Computed values

| formula | symmetry | system | theory | result | measured |
|---|---|---|---|---|---|
| chalcopyrite AgGaSe₂ | - | start: HSE06 | GW (G0W0@HSE06) | calculated band gap E_g 1.84 eV | band gap 1.74 eV (chalcopyrite, direct) |
| GdBiBr₆(0 0 1) slab | C2 | - | r2SCAN+rVV10 | VBM depth below vacuum 7.45 eV | - |